When the dissociation of adsorbed CH₃CH₂CH into adsorbed CH₃CH₂C and H on the N/Ti-terminated TiN(100) surface is calculated with optB88-vdW//rev-vdW-DF2 (remark: the same calculation in rev-vdW-DF2 missed its lab check), the reaction barrier measured from the adsorbed reactant is 0.95 eV. We ran optB88-vdW//rev-vdW-DF2 on the elementary step CNH₂* → NH₂* + C* on Al₃Ti(110) with Al termination (remark: the same calculation in rev-vdW-DF2 missed its lab check) and found that its reaction barrier measured from the adsorbed reactant is 0.82 eV. We ran r²SCAN+rVV10//rev-vdW-DF2 on the reaction Ir(C2H4)(acac)* → Ir(acac)* + C2H4* on Ir(111) (acac: acetylacetonate) (remark: the same calculation in rev-vdW-DF2 missed its lab check; the barrier may be too low, as DFT didn't follow the whole path) and found that its reaction barrier measured from the adsorbed reactant is 0.90 eV. We ran RPBE//rev-vdW-DF2 on NHNH(a) → 2 NH(a) over W(110) and found that its reaction barrier measured from the adsorbed reactant is 0.17 eV and its saddle-point energy with respect to the gaseous reactant is -2.78 eV. We ran RPBE//rev-vdW-DF2 on the reaction SiHF2* → SiHF* + F* on Si-terminated C49-TiSi2(021) (axes a < c < b) and found that its reaction barrier measured from the adsorbed reactant is 0.71 eV. When SiH₂OH* → SiH₂* + OH* on Mo(110) is calculated with r²SCAN+rVV10//rev-vdW-DF2 (remark: the same calculation in rev-vdW-DF2 missed its lab check), the reaction barrier measured from the adsorbed reactant is 0.57 eV. We ran rev-vdW-DF2 on surface decomposition of SiF₄* to SiF₃* + F* on the Si termination of NbSi₂(101̄2) (remark: this method missed its lab check) and found that its reaction barrier measured from the adsorbed reactant is 0.64 eV and its saddle-point energy with respect to the gaseous reactant is 0.42 eV. We ran optB88-vdW//rev-vdW-DF2 on the reaction NH3* → NH2* + H* on Ru(0001) precovered with 1.3 chd per nm² (1.59 nm² cell, chd: 1,3-cyclohexadiene) (remark: the same calculation in rev-vdW-DF2 missed its lab check on clean surfaces' barriers; the search may have missed a lower arrangement of the layer) and found that its reaction barrier measured from the adsorbed reactant is 1.20 eV and its reverse E_a relative to isolated adsorbed products is 1.37 eV. We ran optB88-vdW//rev-vdW-DF2 on the reaction CH3CH(CH2)CH3* → CH3CH(CH)CH3* + H* on Al/Co-terminated CoAl(110) (remark: the same calculation in rev-vdW-DF2 missed its lab check) and found that its reaction barrier measured from the adsorbed reactant is 0.29 eV. We ran rev-vdW-DF2 on RhH(PF₃)₂* → RhH(PF₃)* + PF₃* on Rh(111) (remark: this method missed its lab check; a bond is so stretched that an adsorbate may be little more than its pieces; a ligand is bound by another atom than usual) and found that its reaction barrier measured from the adsorbed reactant is 0.10 eV. We ran rev-vdW-DF2 on the elementary step CNH* → NH* + C* on the Al-terminated (110) surface of γ-phase TiAl (remark: this method missed its lab check) and found that its reaction barrier measured from the adsorbed reactant is 0.66 eV. We ran RPBE//rev-vdW-DF2 on *HCHO → *CH₂ + *O over Pt(111) (remark: the reactant is unbound in this method, so this means little) and found that its reaction barrier measured from the adsorbed reactant is 1.53 eV.